Simulation summary

We ran r²SCAN on an O atom (bonded to 1 In, 1 Ga and 1 Zn; 1.87 Å from the defect) at interstitial H (charge -1; as a hydroxyl; nearest metals Ga at 2.4 Å, In at 2.6 Å, Ga at 2.7 Å, Zn at 2.8 Å and In at 3.3 Å) in InGaZnO₄ with an amorphous structure (remark: such values missed their lab check; a learned potential made the glass; it may ionize in a larger cell; metals trap two of the electrons, and in HSE06 such forms are almost never as stable as charge +1) and found that its quadrupole coupling C_Q of ¹⁷O is 3.94 MHz and its field-gradient asymmetry η is 0.80.